Computed values

Calculations on the band of the symmetric Si-C stretch of CH3 bonded to Si (mixed with the motion of the slab's own bonds; one mode per cell) at the reacting site after the step O-H* + SiMe3(OEt) → O-SiMe2(OEt)* + CH4 on amorphous SiO2 with 4.1 OH/nm² (1.5 nm² cell) with r²SCAN+rVV10 (remark: such values missed their lab check in r2SCAN+rVV10; one small patch, and a learned potential made the glass; the product may have lower forms; less sure, as it couples to atoms that were held) yield a harmonic frequency of 732 1/cm.